First-principles data

Crystal  Symmetry  System  Functional  Remark  Result
Sc2HfGa5  I4mm  -  PBEsol  -  density of states within about 0.4 eV of the Fermi level 0.474 states/eV per atom
tantalum telluride TaTe3  P21/m  neutral point defect V_Te (site 5 of 6), 32-atom simulation cell  HSE06+D3(BJ)  doubtful: the moment doesn't fit the electron count, so bands are partly filled on this k-mesh  calculated gap between filled and empty levels 0.000 eV; net spin moment of the cell 1 μB; largest spin moment on one atom 0.268 μB
TaNb3Mo4  Pmmm  -  r2SCAN  -  lattice constant a 3.216 Å; lattice constant b 4.554 Å; lattice constant c 9.105 Å
BaIrAl2In2 intermetallic  Pmc21  -  HISS  -  calculated band gap 0.00 eV